{"formula": "HgBrI", "sg": "No. 36", "case": "4 GPa", "xc": "r²SCAN+D3(BJ)", "optical transition energy (median) [eV]": 5.046}
{"formula": "AgCoW2", "sg": "No. 25", "case": "4 GPa", "xc": "r2SCAN meta-GGA", "calculated E_gap [eV]": 0.00}
{"formula": "Ta3O8", "sg": "No. 51", "xc": "DFT (PBEsol)", "calculated E_gap [eV]": 0.00}
{"formula": "ReCl6", "sg": "No. 162", "case": "(0001) plane strained biaxially by -1%", "xc": "DFT-LDA", "magnetic moment [Bohr magnetons per atom]": 0.00}
{"formula": "PtVTi2", "sg": "No. 40", "xc": "DFT (PBEsol)", "volume per atom [Å3/atom]": 14.7}
{"formula": "SnC2N2Se2", "sg": "No. 2", "xc": "r²SCAN+rVV10", "hole effective mass m_h* harmonically averaged over directions [m0]": 0.642}
{"formula": "Ga3AlBAs5", "sg": "R3m", "xc": "r²SCAN+SOC", "calculated E_gap [eV]": 0.18}
{"formula": "VHf2TaSi4", "sg": "Pmmm", "case": "at 6 GPa", "xc": "r2SCAN meta-GGA", "lattice parameter a [Å]": 3.613, "length of lattice vector b [Å]": 4.486, "cell parameter along the c axis [Å]": 7.479, "density [g/cm^3]": 9.606, "average nearest-neighbor distance [Å]": 2.566, "min. V–1NN distance [Å]": 2.508}
{"formula": "CoRh4Si2", "sg": "No. 166", "xc": "r2SCAN meta-GGA", "calculated E_gap [eV]": 0.00}
{"formula": "AlCuAgTi", "sg": "No. 216", "xc": "HSE06 hybrid DFT", "volume per atom [Å3/atom]": 15.1}
{"formula": "Hg2CsP", "sg": "No. 141", "xc": "r2SCAN meta-GGA", "density [g/cm^3]": 5.150, "average nearest-neighbor distance [Å]": 2.909, "lattice parameter a [Å]": 9.950, "cell parameter along the c axis [Å]": 7.361, "avg. NN distance at the Hg site (2 neighbors) [Å]": 2.652}
{"formula": "Ni9Y2Mg", "sg": "No. 160", "case": "(10-10) plane strained biaxially by +1.5%", "xc": "HSE06 hybrid DFT", "magnetic moment [Bohr magnetons per atom]": 0.28}
{"formula": "Sr4PBiSe", "sg": "No. 107", "xc": "PBE0", "calculated E_gap [eV]": 1.32}
{"formula": "Mg2Ge5ZnO8", "sg": "No. 99", "case": "2 GPa", "xc": "HSE06 hybrid DFT", "calculated direct band gap [eV]": 1.933, "optical transition energy (median) [eV]": 6.808}
{"formula": "MnGdSi", "sg": "No. 129", "xc": "r2SCAN meta-GGA", "magnetic moment [Bohr magnetons per atom]": 3.22, "experiment": "saturation moment per atom 1.7 μB (PbFCl type, 77 K, magnetisation)"}
{"formula": "MoNbN2", "sg": "No. 187", "xc": "r2SCAN meta-GGA", "DOS near E_F (about ±0.2 eV) [states/eV per atom]": 0.454, "mean magnitude of the group velocity on the Fermi surface [10⁵ m/s]": 4.808, "G_H [GPa]": 195.8, "polycrystalline Young's modulus (Hill) [GPa]": 494.6, "elastic stiffness c11 [GPa]": 603.3, "elastic stiffness c12 [GPa]": 177.3}
{"formula": "Ni4Zr2HfAs4", "sg": "No. 6", "case": "lattice fixed to that of HfZr2Pd4As4", "xc": "DFT (PBEsol)", "DOS near E_F (about ±0.4 eV) [states/eV per atom]": 0.459}
{"formula": "V2CaO6", "sg": "No. 162", "xc": "r2SCAN meta-GGA", "lattice parameter a [Å]": 4.933, "cell parameter along the c axis [Å]": 5.037, "density [g/cm^3]": 3.723, "average nearest-neighbor distance [Å]": 1.922}
{"formula": "Ni3AuCu2Sn2", "sg": "Amm2", "case": "+1% uniaxial strain along [001]", "xc": "SevenNet-l3i5 (machine-learned potential)", "volume per atom [Å3/atom]": 14.6}
{"formula": "Sn", "sg": "Cmcm", "case": "-1.5% biaxial strain in the (001) plane", "xc": "r2SCAN meta-GGA", "lattice parameter a [Å]": 4.571, "length of lattice vector b [Å]": 12.71, "cell parameter along the c axis [Å]": 15.43, "density [g/cm^3]": 5.277, "average nearest-neighbor distance [Å]": 2.803, "min. Sn–1NN distance [Å]": 2.795, "experiment": "unstrained Sn (white tin, I41/amd): density 7.3 g/cm³ (293 K)"}
{"formula": "NbS", "sg": "No. 225", "xc": "HSEsol", "remark": "doubtful: it includes the strain energy of another functional's geometry", "E − E(NiAs-type) [meV atom⁻¹]": 569.2}
{"formula": "MnP-type MoAs", "sg": "Pnma", "case": "+6.75% shear strain between [001] and [010]", "xc": "DFT-LDA", "DOS near E_F (about ±0.2 eV) [states/eV per atom]": 0.601}
{"formula": "Ba2CdSe2F2", "sg": "P-4m2", "case": "+3.6% shear strain between [100] and [001]", "xc": "mBJ", "calculated E_gap [eV]": 3.17}
{"formula": "ZnAuSr2", "sg": "No. 11", "case": "(001) plane strained biaxially by +1.5%", "xc": "DFT (PBEsol)", "volume per atom [Å3/atom]": 29.5}